{"compound": "near-interface Ge dangling bond (three O neighbours) with an extra H, GeO2 on Ge(110)", "system": "2.0 Å into the amorphous GeO2 from interface 2", "method": "DFT (r2SCAN)", "remark": "one site in one model; a lower structure may be missing; its rebonding leaves an atom further out short of a bond; not checked against measurements", "E_bind(H) referenced to H interstitial 5.6 Å deep in a-GeO2, E_F = E_C of Ge, positive for binding [eV]": 1.58}